Calculated properties

At the HSE06 level, K₂PbSSe in P-1 shows a lattice constant a of 4.365 Å, a b of 9.123 Å and a unit-cell edge length c of 9.588 Å.
According to r2SCAN, neutral antisite Se on the Pb sublattice (Se_Pb) (site 2 of 3) in Pb₃SnSSe₃ in R3m (32-atom supercell) has an average nearest-neighbor outward relaxation at the defect site of 0.055 Å and a maximum displacement of a host atom from its unrelaxed position of 0.137 Å.
At the PBEsol level, Au incorporated on the Pb sublattice (Au_Pb) (site 2 of 2) in Pb₃Sn₂HgSe₆ in P-1 (sublattice concentration 1/9) shows a lattice constant a of 4.196 Å, a b of 8.422 Å, a unit-cell edge length c of 9.482 Å, an average distance from the dopant site to its 6 nearest neighbors of 2.928 Å and a volumetric strain based on volume per atom of -1.130 %.
At the MACE-MPA-0 (machine-learned potential) level, MgHg₂Te₃ in Imm2 shows a ΔH_f of -0.42 eV per atom.